Computed values

Q: What does DFT (r2SCAN) give for a Ga atom (neighbours O at 1.83, 1.84 and 1.86 Å; H at 1.60 Å; nearest metal Zn at 2.89 Å; 1.6 Å from the defect) at an O vacancy holding one H (charge +1; as H on metal; the missing O was bonded to 1 Ga and 3 Zn; nearest metals Ga at 1.8 Å, Zn at 2.0 Å, Zn at 2.5 Å, Zn at 2.7 Å and Ga at 3.2 Å) in a-GaZnO (Ga:Zn = 1:5) (remark: such values missed their lab check; a learned potential made the glass)?
A: The quadrupole coupling C_Q of ⁷¹Ga is 14.5 MHz and the field-gradient asymmetry η is 0.83.

Task: estimate the r²SCAN+rVV10 result for a gain peak (mostly the O-H stretch of hydrogen-bonded OH bonded to two Al; the lower in wavenumber of 2 such) in the infrared difference spectrum (after less before, reacting groups only, field normal to the surface, 20 cm-1 line width) of the step O-H* + MoOCl4 → O-MoOCl3* + HCl on hydroxylated (0001) surface of α-Al2O3 at a bridging OH coverage of 15.3 nm⁻² (1.4 nm² cell) (remark: such values missed their lab check in r2SCAN+rVV10; the product may have lower forms).
Answer: harmonic wavenumber 3588 cm-1

Q: What does B3LYP-D4/C-PCM with no outer waters give for [ScF2(OH)(H2O)3]⁰(aq) (distorted octahedral, singlet)?
A: The bond length from Sc to F is 1.948 Å, the bond length from Sc to hydroxide is 1.981 Å, the shortest bond length from Sc to water is 2.275 Å and the longest bond length from Sc to water is 2.300 Å.

Q: What does PBEsol ΔSCF on r²SCAN+rVV10 geometries give for a C atom (bonded to H and 2 C; C-C 1.38 to 1.41 Å) of intact adsorbed Pt(MeCp)Me3 on bare (10-10) face of GaN (coverage 1.01 per nm²) (remark: its lab check passed, but had no case like this; partly dissociated, with a bond stretched by over 18%; at best metastable, as a reacted form is lower)?
A: The core-level C 1s binding energy (from the vacuum level of the adsorbate-free surface, calibrated to one measured line) is 289.10 eV.